Computed values

atomic B adsorbed on Si-terminated PtSi(011) (axes b < a < c) / r2SCAN+rVV10//rev-vdW-DF2 (remark: the same calculation in rev-vdW-DF2 missed its lab check) / ΔE_f [BH3(g)/H2(g) reference]: 0.23 eV
CH3C(CH3)N adsorbed on Al-terminated θ-CuAl2(001) / rev-vdW-DF2 (remark: this method missed its lab check) / formation energy relative to CH4(g), NH3(g) and H2(g): 1.47 eV
CH2C(CH2)NC(CH3)NC(CH2)CH2 adsorption on Ni-terminated δ-Ni2Si(100), axes ordered b < a < c / rev-vdW-DF2 (remark: this method missed its lab check) / formation energy relative to CH4(g), NH3(g) and H2(g): 7.38 eV
Ni(111) with adsorbed CH3O / optB88-vdW//rev-vdW-DF2 (remark: the same calculation in rev-vdW-DF2 missed its lab check) / formation energy relative to CH4(g), H2O(g) and H2(g): 0.45 eV
adsorbed CH2C(O)CHC(CH2)O on Rh(111) with preadsorbed CO at 6.0 per nm², slab cell with a surface area of 1.01 nm² / rev-vdW-DF2 (remark: this method missed its lab check on clean surfaces) / formation energy relative to CH4(g), H2O(g) and H2(g): 4.81 eV / adsorption energy relative to that on the clean surface (positive = destabilized): 0.33 eV
SiI on the Mo/Si-terminated (110) surface of tetragonal MoSi2 / r2SCAN+rVV10//rev-vdW-DF2 (remark: the same calculation in rev-vdW-DF2 missed its lab check) / formation energy relative to SiH4(g), HI(g) and H2(g): -1.88 eV
chain-C6 adsorbed on Si-terminated CoSi2(111), chain-C6: a chain of bare carbon atoms / optB88-vdW//rev-vdW-DF2 (remark: the same calculation in rev-vdW-DF2 missed its lab check; the surface itself rearranges) / ΔE_f [CH4(g)/H2(g) reference]: 11.62 eV
SiH2Cl adsorbed on the Ti-precovered Si-terminated C54-TiSi2(111) surface (17.6 Ti/nm²), slab cell with a surface area of 1.36 nm² / RPBE//rev-vdW-DF2 (remark: the same calculation in rev-vdW-DF2 missed its lab check on clean surfaces; the program warned about an electronic state; an adsorbed state may be short-lived) / formation energy relative to SiH4(g), HCl(g) and H2(g): -2.71 eV / adsorption energy relative to that on the clean surface (positive = destabilized): -2.03 eV